Crystal; Space group; System; Method; N(E) within ~0.2 eV of E_F [states/eV per atom]
Ti4BN3; Pm-3m, No. 221; on the lattice of Hf4BN3; DFT-HSE06; 0.283